{"compound": "MnPd", "space_group": "P4/mmm", "method": "PBEsol+SOC", "D(E) averaged from about 0.4 eV below to about 0.4 eV above E_F [states/eV per atom]": 0.552, "maximum atom-resolved spin moment [Bohr magnetons]": 3.631, "max. abs. orbital moment on a single atom [Bohr magnetons]": 0.011, "lab value": "MnPd (CuAuI type, P4/mmm): ordered moment = 4.4 μB (for Mn, 298 K, neutron diffraction)"}
{"compound": "Ca₄Po₃Te", "space_group": "Pm3̄m", "system": "(001) biaxial strain, ε = +1.2%", "method": "DD-r2SCANH", "calculated bandgap [eV]": 2.67}
{"compound": "Ga₂SnSi₃O₁₁", "space_group": "P1", "method": "rVV10", "remark": "without LO-TO splitting", "highest Γ-point phonon frequency [cm⁻¹]": 1038}
{"compound": "L12 ZrRh3", "space_group": "Pm-3m", "system": "+2.4% biaxial strain in the (111) plane", "method": "DFT-r2SCAN", "remark": "without LO-TO splitting", "highest Γ-point phonon frequency [cm⁻¹]": 204}